Q: What does r2SCAN+rVV10 shifted to the HSE06 gap give for KLaCdCl6 (space group P-31c)?
A: The refractive index n (λ → ∞) is 1.69, the electronic dielectric constant is 2.87, the refractive index at 589 nm is 1.72, the optical birefringence (λ → ∞) is 0.027, the birefringence value (Δn) at λ = 589 nm is 0.030 and the Abbe number is 39.

Q: What does r2SCAN+rVV10 shifted to the HSE06 gap give for platinum dioxide (space group Cmce)?
A: The refractive index n (λ → ∞) is 2.60, the electronic dielectric constant is 6.79, the refractive index at 589 nm is 2.74, the optical birefringence (λ → ∞) is 0.651, the birefringence value (Δn) at λ = 589 nm is 0.741 and the Abbe number is 15.